α-cristobalite SiO2(101) with 4.9 single silanols per nm², adsorbed product of the step Hf-O-H* + ZnEt2 → Hf-O-ZnEt* + C2H6 (earlier: HfCl4 binds at O-H and loses Cl as HCl, then H2O replaces the grafted group's Cl with OH, releasing HCl (three times)), coverage 0.61 per nm²; r²SCAN on r²SCAN+rVV10 geometries (remark: the product may have lower forms); ΔVL on adsorption with respect to the adsorbate-free substrate -0.51 eV